| compound | space group | case | functional | result | experimental value |
|---|---|---|---|---|---|
| AgCuCdSiSe4 | I-4 | +1.2% axial strain in the [110] direction | HSE06 | minimum optical phonon frequency ω_min at the Γ point (imaginary modes negative) 39.70 cm⁻¹ | - |
| ordered ZnS0.375Se0.625 | R3m | - | r2SCAN | minimum optical phonon frequency ω_min at the Γ point (imaginary modes negative) 27.95 cm⁻¹; orientation-averaged phonon thermal conductivity at 300 K 13.22 W m⁻¹ K⁻¹; κph(300 K) perpendicular to the c axis 14.10 W m⁻¹ K⁻¹; κL,c(300 K) 11.46 W m⁻¹ K⁻¹; average lattice thermal conductivity of the isotopically pure crystal at 300 K 13.74 W m⁻¹ K⁻¹ | - |
| Sr4CoCuAg2N2 | I4/mmm | - | r2SCAN | minimum optical phonon frequency ω_min at the Γ point (imaginary modes negative) 25.02 cm⁻¹ | - |
| SrTiO3 | R3c | - | PBEsol | minimum optical phonon frequency ω_min at the Γ point (imaginary modes negative) 24.10 cm⁻¹; ε∞ (isotropic average) 6.149; n_avg (long-wavelength limit, mean over directions) 2.480; birefringence (ne − no) -0.031 | SrTiO3 (Pm-3m): refractive index 2.49 (average index); SrTiO3 (perovskite, Pm-3m): electronic permittivity 5.2; SrTiO3 (phase not stated): size of the birefringence 0.0024 (single crystal, fully 18O-substituted, approximate low-temperature maximum, under 1.40 kV/cm along [110], rotating analyzer) |